Ga2TeSe, sheet, two layers, parallel, Se over Te by PBE+D3(BJ) (remark: doubtful) → ionisation energy 4.74 eV
MoSe$_2$, 2D slab by PBE+D2 → ionisation energy 5.34 eV
Bi$_2$SeTe$_2$, 2D slab, bilayer, parallel stacking, Te over Te by DFT (LDA) (remark: doubtful) → ionisation energy 5.70 eV
GeSb$_2$S$_4$, 2D slab by rev-vdW-DF2 (remark: doubtful) → ionisation energy 5.26 eV
VS$_2$, 2D slab by rSCAN → ionisation energy 6.31 eV
GaSe, sheet, two layers, turned 180°, Se over Se by PBEsol+D3(BJ) → ionisation energy 5.49 eV
ZrSSe, 2D slab, bilayer, parallel stacking, Se over Se by PBE+D3(BJ) → ionisation energy 5.74 eV
WSSe, 2D slab by LAK (remark: doubtful) → ionisation energy 5.16 eV
MoTe2, sheet, two layers, turned 180°, Te over Te by HSEsol → ionisation energy 5.30 eV
GaS, sheet by SCAN → ionisation energy 6.49 eV
ZrS2, sheet, two layers, parallel, S over a deeper S by LDA+SOC → ionisation energy 6.47 eV
HgGeSe2, sheet, two layers, parallel, Se over Se by rev-vdW-DF2 (remark: doubtful) → ionisation energy 5.62 eV